DFT results

the homogeneous gas reaction OsO₄ + SiH₄ → OsO₂(SiH₃O)(OH) (addition route) was studied in ωB97M-V//ωB97X-D3(BJ) (remark: not checked against measurements), where its reaction enthalpy at 298 K equals -238.6 kJ/mol, its Gibbs energy of reaction at 100 °C and 1 bar equals -196.7 kJ/mol, its Gibbs energy of reaction at 200 °C and 1 bar equals -184.8 kJ/mol, its Gibbs energy of reaction at 300 °C and 1 bar equals -173.1 kJ/mol and its Gibbs energy of reaction at 400 °C and 1 bar equals -161.5 kJ/mol.

the gas-phase ligand exchange RhH(CO)4 + AlCl3 → RhCl(CO)4 + AlHCl2 was studied in CCSD(T)//ωB97X-D3(BJ) (remark: not checked against measurements), where its reaction enthalpy at 298 K equals 145.0 kJ/mol.